## Sb4Se3S3 (space group Pmc21), Sn on Sb's site
the study of a defect (r2SCAN+rVV10, along one configuration coordinate) results
Huang–Rhys parameter S of the defect center: 21.4
acceptor emission bandwidth at RT: 0.32 eV

## Ba5As2O2 (space group Ima2), N on O's site
the study of a defect (r2SCAN+rVV10, along one configuration coordinate) results
Huang–Rhys parameter S of the defect center: 16.2
acceptor emission bandwidth at RT: 0.38 eV

## Ag2MgSiTe4 (space group I-42m), Sb on Te's site
the study of a defect (r2SCAN+rVV10, along one configuration coordinate) results
Huang–Rhys parameter S of the defect center: 5.1
acceptor emission bandwidth at RT: 0.20 eV

## Sc2O3 (space group R-3c), Mg on Sc's site
the study of a defect (r2SCAN, along one configuration coordinate) results
Huang–Rhys parameter S of the defect center: 19.5
acceptor emission bandwidth at RT: 0.669 eV